Computed values

r2SCAN gives cubic LiMgCdIn [F4̄3m, cubic] an E_coh of 1.87 eV per atom and a DOS at the Fermi level of 0.22 per eV per atom.